Computed values

When an O atom (bonded to 3 Ga; 3.10 Å from the defect) at an O vacancy holding one H (charge -1; as H on metal; the missing O was bonded to 3 Ga; nearest metals Ga at 1.7 Å, Ga at 1.7 Å, Ga at 2.0 Å, Ga at 3.3 Å and Ga at 3.3 Å) in amorphous Ga2O3 is calculated with HSE06 on r²SCAN geometries (remark: such values missed their lab check; a learned potential made the glass; metals trap two of the electrons), the C_Q (e²qQ/h) of ¹⁷O is 5.08 MHz.
When layered hexagonal GaN co-doped with 37.5 cat% Zn and 12.5 cat% Mo, held flat (zero external stress, random alloy modelled by one Ga24Zn18Mo6N48 SQS) is calculated with LDA (remark: not checked against measurements; an electronic state is unsure), the a-axis length is 3.307 Å and the lattice constant c is 4.706 Å.
When the reaction Si-O + HCl → Si-Cl + H-O of one molecule with one Si-O bond in SiOCN glass (H atomic fraction 11%, model stoichiometry Si40O40N18C10H14) (for one 1.62 Å Si–O bond selected for low transition-state energy, attacked Si coordinated by 3 O and 1 N, leaving O by 2 Si, Si–O–Si angle 111°) is calculated with PBE0-D3(BJ) on r²SCAN+rVV10 geometries (remark: the glass is a bond-switching model), the computed zone-center band gap of the bare supercell before adding the molecule is 6.46 eV and the computed Γ-point band gap of the supercell in the pre-reaction complex is 6.55 eV.
When interfacial Ge in the Cu(111)/N-TaN(0001) coincidence interface (N-terminated TaN, WC structure type) (solute in place of Cu, 0.8 Å away from the interface plane, areal density one solute per 0.66 nm², 4:3 cell matching, rotation angle 30°, TaN in-plane strains of -0.6% and -0.6%) is calculated with r²SCAN (remark: not checked against measurements; an idealized interface, with no sites tried inside the TaN), the segregation energy from substitutional solution in bulk copper (negative when the solute is bound) is 0.58 eV.
We ran r²SCAN on a scandium-for-hafnium substitution adjacent to a lanthanum-for-zirconium substitution in ordered Hf0.5Zr0.5O2 (Pc) (ordered alloy, ground-state structure in each charge state) (remark: the pair may not be bound; not checked against measurements) and found that its minimum principal component of the elastic dipole tensor, charge state -2, Fermi level at the valence band maximum (positive for expansion) is 13.1 eV, its intermediate principal component of the defect elastic dipole in charge state -2, Fermi energy at the valence-band maximum, positive for a defect that expands the host is 20.2 eV and its maximum eigenvalue of the elastic dipole tensor P_ij for q = -2 and E_F = E_VBM (positive = expansive) is 26.6 eV.
When Ti_Zn-doped Zn2SnO4 (P4122) at 6.25% site fraction, 1.5×10²¹ Ti/cm³ (neutral dopant in a periodic supercell, site coordinated by 6 O, undoped r2SCAN lattice parameters, site symmetry 2, without SOC) is calculated with TASK on r²SCAN geometries (remark: not checked against measurements), the dopant-induced VB edge shift (host-core reference) is -0.097 eV, the Bloch character retained by the valence band edge is 87 %, the fraction of the valence band edge state on titanium is 0.2 %, the minority-spin VBM minus majority-spin VBM is 0.002 eV, the CBM energy of the doped crystal relative to the pristine CBM, after alignment at the host cores is -0.051 eV and the retained spectral weight at the conduction band minimum (CBM) is 95 %.
We ran r²SCAN+rVV10 on a 5-atom Co cluster on α-cristobalite SiO2(101) with 2.4 OSiMe3 and 2.4 OH per nm² (lowest flat-lying form) (remark: may include a change of the surface itself; an atom lies within the surface; the flat form may be barely stable, or a saddle; the flat form isn't level) and found that its shortest Co-Co internuclear distance in the cluster is 2.23 Å, its shortest distance to a surface H atom is 1.82 Å, its Q_Bader of the cluster is 0.44 e, its μ_spin(cluster), Hirshfeld is 9.1 Bohr magnetons and its adhesion energy relative to the free cluster frozen in its supported geometry (positive = bound) is 1.30 eV.
When a silicon vacancy adjacent to an arsenic-for-silicon substitution in 4H-silicon carbide (h and k Si sites, moment 2 μB for q = +1 and 3 μB for q = 0, metastable structure for q = +1) is calculated with DD-r²SCAN (remark: the same atoms are lower as another defect; may be a broken-symmetry spin state; the spin is unsure), the ε(+/0) − E_v is 0.94 eV and the donor ionization energy (+/0) is 2.56 eV.
When Al on Sn's site next to Al on Sn's site in rutile SnO2 (P42/mnm) (charge 0, spin 1, about C1 symmetry, nucleus: Sn with 6 O at 2.02 to 2.23 Å, 3.74 Å from the atom with the most spin) is calculated with HSE06, the net unpaired spin inside the atomic Voronoi polyhedron is -0.006 electrons, the N_s↑ − N_s↓ in the atom's PAW sphere is -0.003 electrons, the N_p↑ − N_p↓ in the atom's PAW sphere is -0.006 electrons, the integrated d spin density inside the atomic PAW sphere is -0.003 electrons and the f-orbital spin population in the atom's PAW sphere is 0.001 electrons.
When a surface O atom (bonded to 3 Mo, and to Hf of the adsorbate; 0.2 Å above the adsorbate-free surface's top heavy atom; one of 2 alike) beside reacted Hf(OtBu)4 (split into C12H27HfO3 (on O) and C4H9O (on Mo)) on Mo(110), with half a layer of O in threefold hollows (2×1) (coverage 0.55 per nm²) is calculated with RPBE ΔSCF on r²SCAN+rVV10 geometries (remark: its lab check passed, but had no case like this; other products may be lower), the binding energy of the O 1s photoemission line (zero at the Fermi level, calibrated using one measured line) is 530.45 eV.
We ran PBEsol on r²SCAN+rVV10 geometries on an MFM capacitor at V = 0 (film: Pca21 Hf0.5Zr0.5O2 (001), both electrodes: Mo (110)) (8-cation-plane film, ordered cation arrangement, bcc Mo electrodes strained in-plane to match the film, sharp interfaces, single domain, P referenced to the cubic fluorite phase and pointing up, H interstitial between cation planes 3 and 4 counted from the bottom, 1 per 79 Å², charge-neutral supercell) (remark: not checked against measurements) and found that its incorporation energy of the added H relative to H2 at 0 K, uncorrected is 1.02 eV.
When a Zn atom (bonded to 4 O; 2.92 Å from the defect) at interstitial H (charge -1; as H on metal; nearest metals In at 1.8 Å, Zn at 2.0 Å, Ga at 2.7 Å, In at 2.8 Å and Zn at 2.9 Å) in amorphous indium gallium zinc oxide with an atomic ratio of In:Ga:Zn = 3:1:2 is calculated with LAK on r²SCAN geometries (remark: such values missed their lab check; a learned potential made the glass; usually not the lowest form at this charge; includes a lasting rearrangement of the glass; the sign means little, as η is near 1), the electric quadrupole interaction constant C_Q(⁶⁷Zn) is -21.6 MHz.
When [Mg(C2H3O2)(OH)(H2O)4] in aqueous solution (octahedral, singlet, ligand bound by 1 carboxyl O; ligand, in any protonation state: acetate) is calculated with ωB97M-V/SMD//B3LYP-D4 with no outer waters, the HOMO level is -9.830 eV, the lowest unoccupied MO energy (orbital may be spatially diffuse) is 0.598 eV, the continuum solvation energy is -151.5 kJ/mol and the dipole moment μ is 5.15 D.
When a manganese-for-gallium substitution adjacent to a cadmium-for-gallium substitution in hexagonal gallium(III) nitride (charge state 0, total spin 3/2, point group approx. Cs) is calculated with r²SCAN on HSE06 geometries, the total spin population on the Cd atoms is 0.00 electrons, the total spin population on the Ga atoms is 0.12 electrons, the total spin population on the Mn atoms is 2.89 electrons and the total spin population on the N atoms is -0.01 electrons.
When the reaction Se-Se + CH3OH → Se-OCH3 + H-Se of one molecule with one Se-Se bond in a-GeSe2 (chosen typical bond 2.34 Å, attacked Se 1×Se + 1×Ge, leaving Se 1×Se + 1×Ge at 98° to the bond) is calculated with r²SCAN+rVV10 (remark: a learned potential made the glass), the computed zone-center band gap of the bare supercell before adding the molecule is 1.25 eV, the computed Γ-point band gap of the supercell in the pre-reaction complex is 1.26 eV, the computed zone-centre energy gap of the cell at the reaction's saddle point is 1.20 eV and the computed Γ-point electronic gap of the cell in the reaction's final state is 1.28 eV.
We ran r²SCAN ΔSCF on an O atom (neighbours Zn at 1.98 Å (which has 4 O), Zn at 2.04 Å (4 O), Zn at 2.06 Å (4 O), In at 2.17 Å (6 O)) in a-InZnO (In:Zn = 1:2) (defect-free, melt-quenched sample 7) (remark: not checked against measurements; a learned potential made the glass) and found that its O 1s chemical shift in binding energy, referenced to the average of all O sites in the defect-free film is 0.17 eV.